First-principles data

compound  space group  system  functional  remark  result  measured
Au2AgAl  C2/m  on the lattice of Au2AgZn  DFT-LDA  -  density of states N(E) averaged over approximately EF ± 0.2 eV 0.248 states/eV per atom; ⟨vF⟩ 9.675 10⁵ m/s  -
NaNCO  R3m  external pressure of 5 GPa  r²SCAN  -  lattice parameter along the a axis 3.344 Å; c-axis lattice parameter 15.02 Å; density 2.227 g/cc; average nearest-neighbor distance ⟨dNN⟩ 1.477 Å; shortest center-to-vertex distance in the O coordination polyhedron 1.222 Å; maximum first-shell bond length around oxygen 1.222 Å  NaNCO (F5_1 type, R3m) at ambient pressure: density 1.937 g/cm³; NaNCO (R3m) at ambient pressure: a = 3.576, c = 15.1 Å
CdLa2Si  Pmmm  -  HSE  -  bulk modulus B0 53 GPa  -
Cd2TaTi  P4/mmm  -  BLYP  doubtful: it includes the strain energy of another functional's geometry  ΔHf 0.23 eV per atom  -
CaCl2  P42/mnm  -  GGA-PBEsol  without LO-TO splitting  top zone-centre optical mode 249 cm-1  -
CdPSeS2  C2/m  -  PBEsol+D3(BJ)  -  theoretical energy gap 1.55 eV  -
Pb2TeBr2  R-3m  fixed Pb2SeBr2 cell  r²SCAN+rVV10  -  average nearest-neighbor distance ⟨dNN⟩ 3.048 Å; Te-site bond length averaged over the 6 nearest neighbours 3.193 Å  -
CuCd2GaTe4  I-42m  -  PET-OMat-S (machine-learned potential)  -  volume 32.1 Å^3/atom  -
Zn3CdO4  R-3m  -  GGA-PBEsol  -  ΔHf -1.26 eV per atom  -
Li2PbGeSe3S  Cm  -  MS0  -  me* 0.43 m_0  -
CuAuBa2  R3m  ε_[1-100] = -2.4%, uniaxial  r²SCAN  -  mean transverse strain ε_trans 0.766 %  -
indium(II) sulfide  R-3m  -  HSE06+D3(BJ)  -  theoretical energy gap 1.64 eV  InS (orthorhombic, Pnnm): band gap 2.07 eV (4.2 K)